First-principles data

[r2SCAN] La2 Ni1 O6 Ti1 (space group R-3, rhombohedral) (remark: doubtful): harmonic average of the effective mass of holes over crystal directions = 0.896 m_e